Calculated properties

Within r²SCAN, Ca2PtGa2 (C2/m) is found to have an EFG tensor eigenvalue Vzz for Pt of 17.3 ×10²¹ V/m² and a platinum electric field gradient (EFG) asymmetry parameter of 0.12.